At the r2SCAN+rVV10 shifted to the HSE06 gap level, CsCaCuCl4 (P21/m) shows an E_onset (direct absorption, α = 1/μm) of 4.96 eV, a computed onset energy in excess of the band gap Eg of 0.42 eV, an E_onset (direct absorption, α = 10/μm) of 5.79 eV, an α_dir(589 nm) of 0.00 per μm and an ideal PCE at 0.5 μm absorber thickness (direct transitions only) of 0.0 %. According to r2SCAN+U shifted to the HSE06 gap, MgNiCm2O6 (R-3) has an E_onset (direct absorption, α = 1/μm) of 2.98 eV, a computed onset energy in excess of the band gap Eg of 0.23 eV, an E_onset (direct absorption, α = 10/μm) of 3.09 eV, an α_dir(589 nm) of 0.00 per μm and an ideal PCE at 0.5 μm absorber thickness (direct transitions only) of 4.4 %. According to r2SCAN+rVV10 shifted to the HSE06 gap, Cd3ZnCl8 (R-3m) has an E_onset (direct absorption, α = 1/μm) of 5.33 eV, a computed onset energy in excess of the band gap Eg of 0.28 eV, an E_onset (direct absorption, α = 10/μm) of 5.98 eV, an α_dir(589 nm) of 0.00 per μm and an ideal PCE at 0.5 μm absorber thickness (direct transitions only) of 0.0 %. At the r2SCAN+U shifted to the HSE06 gap level, AgV2(PO4)(P2O7) (C2/c) shows an E_onset (direct absorption, α = 1/μm) of 3.05 eV, a computed onset energy in excess of the band gap Eg of 0.17 eV, an E_onset (direct absorption, α = 10/μm) of 5.19 eV, an α_dir(589 nm) of 0.00 per μm and an ideal PCE at 0.5 μm absorber thickness (direct transitions only) of 3.9 %. At the r2SCAN+rVV10 shifted to the HSE06 gap level, C3H5N3O4S (P-1) shows an E_onset (direct absorption, α = 1/μm) of 6.10 eV, a computed onset energy in excess of the band gap Eg of 0.04 eV, an E_onset (direct absorption, α = 10/μm) of 6.18 eV, an α_dir(589 nm) of 0.00 per μm and an ideal PCE at 0.5 μm absorber thickness (direct transitions only) of 0.0 %. According to r2SCAN+rVV10 shifted to the HSE06 gap, CsHoSnCl6 (P312) (remark: 4f levels left out) has an E_onset (direct absorption, α = 1/μm) of 4.86 eV, a computed onset energy in excess of the band gap Eg of 0.04 eV, an E_onset (direct absorption, α = 10/μm) of 4.92 eV, an α_dir(589 nm) of 0.00 per μm and an ideal PCE at 0.5 μm absorber thickness (direct transitions only) of 0.0 %. At the r2SCAN+U shifted to the HSE06 gap level, Mg3Co3(AsO4)4 (P21/c) shows an E_onset (direct absorption, α = 1/μm) of 4.25 eV, a computed onset energy in excess of the band gap Eg of 0.21 eV, an E_onset (direct absorption, α = 10/μm) of 5.66 eV, an α_dir(589 nm) of 0.00 per μm and an ideal PCE at 0.5 μm absorber thickness (direct transitions only) of 0.0 %. At the r2SCAN shifted to the HSE06 gap level, BaSrH2Se (Cmcm) shows an E_onset (direct absorption, α = 1/μm) of 3.54 eV, a computed onset energy in excess of the band gap Eg of 0.10 eV, an E_onset (direct absorption, α = 10/μm) of 4.35 eV, an α_dir(589 nm) of 0.00 per μm and an ideal PCE at 0.5 μm absorber thickness (direct transitions only) of 1.1 %. At the r2SCAN+rVV10 shifted to the HSE06 gap level, FrHg3Cl7 (C2/m) shows an E_onset (direct absorption, α = 1/μm) of 3.67 eV, a computed onset energy in excess of the band gap Eg of 0.22 eV, an E_onset (direct absorption, α = 10/μm) of 4.24 eV, an α_dir(589 nm) of 0.00 per μm and an ideal PCE at 0.5 μm absorber thickness (direct transitions only) of 0.7 %. At the r2SCAN+rVV10 shifted to the HSE06 gap level, CdPtCl6 (P-31c) shows an E_onset (direct absorption, α = 1/μm) of 3.47 eV, a computed onset energy in excess of the band gap Eg of 0.09 eV, an E_onset (direct absorption, α = 10/μm) of 3.66 eV, an α_dir(589 nm) of 0.00 per μm and an ideal PCE at 0.5 μm absorber thickness (direct transitions only) of 1.4 %. According to r2SCAN+U+rVV10 shifted to the HSE06 gap, KTlMn2Cl6 (C2/c) has an E_onset (direct absorption, α = 1/μm) of 5.42 eV, a computed onset energy in excess of the band gap Eg of 0.01 eV, an E_onset (direct absorption, α = 10/μm) of 5.55 eV, an α_dir(589 nm) of 0.00 per μm and an ideal PCE at 0.5 μm absorber thickness (direct transitions only) of 0.0 %. According to r2SCAN+rVV10 shifted to the HSE06 gap, C6H24F6N2O2Sn (C2/m) has an E_onset (direct absorption, α = 1/μm) of 7.53 eV, a computed onset energy in excess of the band gap Eg of 0.35 eV, an E_onset (direct absorption, α = 10/μm) of 8.58 eV, an α_dir(589 nm) of 0.00 per μm and an ideal PCE at 0.5 μm absorber thickness (direct transitions only) of 0.0 %. At the r2SCAN+rVV10 shifted to the HSE06 gap level, Cs2SrCu2Cl6 (C2/m) shows an E_onset (direct absorption, α = 1/μm) of 4.43 eV, a computed onset energy in excess of the band gap Eg of 0.20 eV, an E_onset (direct absorption, α = 10/μm) of 5.05 eV, an α_dir(589 nm) of 0.00 per μm and an ideal PCE at 0.5 μm absorber thickness (direct transitions only) of 0.0 %. According to r2SCAN shifted to the HSE06 gap, K3NpF8 (I4/mmm) has an E_onset (direct absorption, α = 1/μm) of 5.31 eV, a computed onset energy in excess of the band gap Eg of 1.91 eV, an E_onset (direct absorption, α = 10/μm) of 5.75 eV, an α_dir(589 nm) of 0.00 per μm and an ideal PCE at 0.5 μm absorber thickness (direct transitions only) of 0.1 %. At the r2SCAN+U+rVV10 shifted to the HSE06 gap level, SrPb2CrCl8 (P2/m) shows an E_onset (direct absorption, α = 1/μm) of 4.50 eV, a computed onset energy in excess of the band gap Eg of 1.44 eV, an E_onset (direct absorption, α = 10/μm) of 4.69 eV, an α_dir(589 nm) of 0.00 per μm and an ideal PCE at 0.5 μm absorber thickness (direct transitions only) of 0.0 %. At the r2SCAN+rVV10 shifted to the HSE06 gap level, Li2InGaSe4 (I-4) shows an E_onset (direct absorption, α = 1/μm) of 2.98 eV, a computed onset energy in excess of the band gap Eg of 0.09 eV, an E_onset (direct absorption, α = 10/μm) of 3.62 eV, an α_dir(589 nm) of 0.00 per μm and an ideal PCE at 0.5 μm absorber thickness (direct transitions only) of 5.0 %. According to r2SCAN+U shifted to the HSE06 gap, SrCr2SnO6 (R3) has an E_onset (direct absorption, α = 1/μm) of 3.90 eV, a computed onset energy in excess of the band gap Eg of 0.34 eV, an E_onset (direct absorption, α = 10/μm) of 4.42 eV, an α_dir(589 nm) of 0.00 per μm and an ideal PCE at 0.5 μm absorber thickness (direct transitions only) of 0.1 %. According to r2SCAN shifted to the HSE06 gap, TbTmAg2O4 (P-3m1) (remark: 4f levels left out) has an E_onset (direct absorption, α = 1/μm) of 4.66 eV, a computed onset energy in excess of the band gap Eg of 0.93 eV, an E_onset (direct absorption, α = 10/μm) of 4.73 eV, an α_dir(589 nm) of 0.00 per μm and an ideal PCE at 0.5 μm absorber thickness (direct transitions only) of 0.0 %. According to r2SCAN shifted to the HSE06 gap, CsNaRe2O8 (P-3m1) has an E_onset (direct absorption, α = 1/μm) of 6.11 eV, a computed onset energy in excess of the band gap Eg of 0.08 eV, an E_onset (direct absorption, α = 10/μm) of 6.16 eV, an α_dir(589 nm) of 0.00 per μm and an ideal PCE at 0.5 μm absorber thickness (direct transitions only) of 0.0 %. According to r2SCAN shifted to the HSE06 gap + SOC, BiAl(BO3)2 (C2) has an E_onset (direct absorption, α = 1/μm) of 5.36 eV, a computed onset energy in excess of the band gap Eg of 0.17 eV, an E_onset (direct absorption, α = 10/μm) of 5.46 eV, an α_dir(589 nm) of 0.00 per μm and an ideal PCE at 0.5 μm absorber thickness (direct transitions only) of 0.0 %. According to r2SCAN shifted to the HSE06 gap, CsKSb2O4 (C2) has an E_onset (direct absorption, α = 1/μm) of 3.45 eV, a computed onset energy in excess of the band gap Eg of 0.09 eV, an E_onset (direct absorption, α = 10/μm) of 4.54 eV, an α_dir(589 nm) of 0.00 per μm and an ideal PCE at 0.5 μm absorber thickness (direct transitions only) of 1.4 %. At the r2SCAN shifted to the HSE06 gap level, Tl2AgBiF6 (C2/m) shows an E_onset (direct absorption, α = 1/μm) of 3.97 eV, a computed onset energy in excess of the band gap Eg of 0.27 eV, an E_onset (direct absorption, α = 10/μm) of 5.11 eV, an α_dir(589 nm) of 0.00 per μm and an ideal PCE at 0.5 μm absorber thickness (direct transitions only) of 0.1 %. According to r2SCAN+rVV10 shifted to the HSE06 gap, C9H15ClN2O3 (P21) has an E_onset (direct absorption, α = 1/μm) of 4.65 eV, a computed onset energy in excess of the band gap Eg of 0.00 eV, an E_onset (direct absorption, α = 10/μm) of 5.32 eV, an α_dir(589 nm) of 0.00 per μm and an ideal PCE at 0.5 μm absorber thickness (direct transitions only) of 0.0 %. According to r2SCAN shifted to the HSE06 gap, Ag2AuAlF6 (C2/m) has an E_onset (direct absorption, α = 1/μm) of 3.24 eV, a computed onset energy in excess of the band gap Eg of 0.22 eV, an E_onset (direct absorption, α = 10/μm) of 3.70 eV, an α_dir(589 nm) of 0.00 per μm and an ideal PCE at 0.5 μm absorber thickness (direct transitions only) of 2.5 %. At the r2SCAN shifted to the HSE06 gap level, LaGeS3 (P21/c) shows an E_onset (direct absorption, α = 1/μm) of 3.21 eV, a computed onset energy in excess of the band gap Eg of 0.31 eV, an E_onset (direct absorption, α = 10/μm) of 3.52 eV, an α_dir(589 nm) of 0.00 per μm and an ideal PCE at 0.5 μm absorber thickness (direct transitions only) of 2.5 %. According to r2SCAN shifted to the HSE06 gap, RbLi2BN2 (I4/mmm) has an E_onset (direct absorption, α = 1/μm) of 5.22 eV, a computed onset energy in excess of the band gap Eg of 0.77 eV, an E_onset (direct absorption, α = 10/μm) of 5.85 eV, an α_dir(589 nm) of 0.00 per μm and an ideal PCE at 0.5 μm absorber thickness (direct transitions only) of 0.0 %. According to r2SCAN+rVV10 shifted to the HSE06 gap, GdAtCl2 (C2/m) has an E_onset (direct absorption, α = 1/μm) of 4.12 eV, a computed onset energy in excess of the band gap Eg of 0.28 eV, an E_onset (direct absorption, α = 10/μm) of 5.03 eV, an α_dir(589 nm) of 0.00 per μm and an ideal PCE at 0.5 μm absorber thickness (direct transitions only) of 0.0 %. According to r2SCAN shifted to the HSE06 gap, Na7O2BrCl2 (I4/mmm) has an E_onset (direct absorption, α = 1/μm) of 3.49 eV, a computed onset energy in excess of the band gap Eg of 0.04 eV, an E_onset (direct absorption, α = 10/μm) of 5.66 eV, an α_dir(589 nm) of 0.00 per μm and an ideal PCE at 0.5 μm absorber thickness (direct transitions only) of 1.2 %. At the r2SCAN shifted to the HSE06 gap level, GeNb(PO4)3 (R3c) shows an E_onset (direct absorption, α = 1/μm) of 4.90 eV, a computed onset energy in excess of the band gap Eg of 0.14 eV, an E_onset (direct absorption, α = 10/μm) of 5.18 eV, an α_dir(589 nm) of 0.00 per μm and an ideal PCE at 0.5 μm absorber thickness (direct transitions only) of 0.0 %. According to r2SCAN shifted to the HSE06 gap, BaCe(PO4)2 (C2) has an E_onset (direct absorption, α = 1/μm) of 3.10 eV, a computed onset energy in excess of the band gap Eg of 0.06 eV, an E_onset (direct absorption, α = 10/μm) of 3.29 eV, an α_dir(589 nm) of 0.00 per μm and an ideal PCE at 0.5 μm absorber thickness (direct transitions only) of 3.5 %. At the r2SCAN shifted to the HSE06 gap level, SrF2 (Pnma) shows an E_onset (direct absorption, α = 1/μm) of 9.46 eV, a computed onset energy in excess of the band gap Eg of 0.04 eV, an E_onset (direct absorption, α = 10/μm) of 10.12 eV, an α_dir(589 nm) of 0.00 per μm and an ideal PCE at 0.5 μm absorber thickness (direct transitions only) of 0.0 %. At the r2SCAN+rVV10 shifted to the HSE06 gap level, Rb4CdBr6 (R-3c) shows an E_onset (direct absorption, α = 1/μm) of 4.69 eV, a computed onset energy in excess of the band gap Eg of 0.19 eV, an E_onset (direct absorption, α = 10/μm) of 5.13 eV, an α_dir(589 nm) of 0.00 per μm and an ideal PCE at 0.5 μm absorber thickness (direct transitions only) of 0.0 %.